TaPd2 in Immm, No. 71, r²SCAN geometry, a < b < c setting / HSE06 hybrid DFT / product ρλ of resistivity and mean free path (constant mean free path, along a): 7.41 ×10⁻¹⁶ Ω m² / product ρλ of resistivity and mean free path (constant mean free path, along b): 8.20 ×10⁻¹⁶ Ω m² / product ρλ of resistivity and mean free path (constant mean free path, along c): 18.7 ×10⁻¹⁶ Ω m² / product ρλ of resistivity and mean free path (constant mean free path, from the conductivity's mean over directions): 9.67 ×10⁻¹⁶ Ω m²
Pt9Cu3B5 in P-62m, r2SCAN structure / r²SCAN + SOC / product ρλ of resistivity and mean free path (constant mean free path, along a): 67.7 ×10⁻¹⁶ Ω m² / product ρλ of resistivity and mean free path (constant mean free path, along c): 11.5 ×10⁻¹⁶ Ω m² / product ρλ of resistivity and mean free path (constant mean free path, from the conductivity's mean over directions): 25.8 ×10⁻¹⁶ Ω m²